First-principles data

Crystal; Case; Functional; Remark; Segregation energy at the preferred site with respect to the substitutional position in bulk Cu (negative = exothermic) [eV]
Al at the Σ17 (410)[001] symmetric tilt grain boundary in fcc Cu; one solute atom per 0.79 nm²; DFT-PBEsol; the same calculation in r2SCAN missed its lab check; -0.23